Computed values

formula	space group	system	method	remark	result
Mg2HgZn2Se5	R3m	+3% uniaxial strain along [11-20]	PET-OMat-S+D3(BJ) (machine-learned potential)	without LO-TO splitting	top zone-centre optical mode 324 cm^-1
Sn7Ge4Si	P3m1	-	HSE06	-	heat of formation 0.10 eV per atom